compound	space group	theory	result
CaZnO2	R-3m	DFT (LDA)	C44 -5.85 GPa
Mg2AuSn	P4/mmm	PET-MAD-S 1.6 (machine-learned potential)	C44 15.18 GPa; Hill-averaged Poisson ratio 0.367; longitudinal sound speed in the polycrystalline material 3.294 km s⁻¹; transverse elastic wave velocity in the polycrystal 1.511 km s⁻¹; Debye temperature from elastic constants 185.7 K
In5GaAs6	P31m	DFT-PBEsol	C44 22.79 GPa; Hill-averaged Poisson ratio 0.293; Vickers hardness (empirical model) 4.162 GPa; longitudinal sound speed in the polycrystalline material 4.112 km s⁻¹; transverse elastic wave velocity in the polycrystal 2.225 km s⁻¹; Debye temperature from elastic constants 245.9 K
Ga3Al2P4As	R3m	PET-MAD-S 1.6 (machine-learned potential)	C44 40.69 GPa; Hill-averaged Poisson ratio 0.246; Vickers hardness (empirical model) 7.022 GPa; longitudinal sound speed in the polycrystalline material 6.122 km s⁻¹; transverse elastic wave velocity in the polycrystal 3.553 km s⁻¹; Debye temperature from elastic constants 426.7 K
AuAg	P-6m2	PET-OMAD-S (machine-learned potential)	C44 33.87 GPa; Hill-averaged Poisson ratio 0.381; longitudinal sound speed in the polycrystalline material 3.533 km s⁻¹; transverse elastic wave velocity in the polycrystal 1.550 km s⁻¹; Debye temperature from elastic constants 203.6 K
YRuIn5	P4/mmm	PET-MAD-S 1.6 (machine-learned potential)	C44 45.24 GPa; Hill-averaged Poisson ratio 0.266; longitudinal sound speed in the polycrystalline material 3.961 km s⁻¹; transverse elastic wave velocity in the polycrystal 2.238 km s⁻¹; Debye temperature from elastic constants 261.1 K
MnSn4	Im-3m	DFT-r2SCAN	C44 26.17 GPa; highest spin moment of any atom 3.753 μ_B; Hill-averaged Poisson ratio 0.286; longitudinal sound speed in the polycrystalline material 3.627 km s⁻¹; transverse elastic wave velocity in the polycrystal 1.986 km s⁻¹; Debye temperature from elastic constants 222.8 K
CoAuIn4	P4/mmm	PET-OMat-S (machine-learned potential)	C44 21.55 GPa; Hill-averaged Poisson ratio 0.364; longitudinal sound speed in the polycrystalline material 3.393 km s⁻¹; transverse elastic wave velocity in the polycrystal 1.570 km s⁻¹; Debye temperature from elastic constants 187.4 K